1. GeO2 in non-crystalline form, reaction Ge-O + H2O → Ge-OH + H-O of one molecule with one Ge-O bond, at one 1.76 Å bond picked as typical, with the attacked Ge bonded to 4 O, and the leaving O to 2 Ge at an angle of 126° to the bond, with the molecule beside it, before it reacts: r2SCAN+rVV10 (remark: a learned potential made the glass; other bonds change too) r(Ge_attacked–O_leaving) 1.76 Å, separation between the Ge under attack and the incoming molecule's O 3.96 Å, r(O_mol···H_transferred) 0.98 Å, O···H distance (leaving atom to transferred atom) 4.94 Å